Calculated properties

free-standing (110) slab of nonpolar orthorhombic (Pbcn) Hf0.5Zr0.5O2 with 3 cation layers, indices defined for lattice constants 5.0, 5.7, 5.2 Å, hafnium and zirconium occupying alternate planes, nothing adsorbed / r²SCAN+rVV10 (remark: not checked against measurements) / mean bond length in cation plane 1 from each surface, averaged over both sides: 2.061 angstrom / mean bond length in cation plane 2 from each surface, averaged over both sides: 2.085 angstrom